Formula	Symmetry	Theory	Remark	Energy of mixing from WMoTe4 and WMoS4 in the P-6m2 structure [meV/atom]
trigonal ordered W₀.₅Mo₀.₅TeS	P3m1, No. 156	DFT-LDA	doubtful: it includes the strain energy of another functional's geometry	55.07
trigonal ordered W₀.₅Mo₀.₅Te₀.₅S₁.₅	P3m1, No. 156	optB88-vdW	-	51.14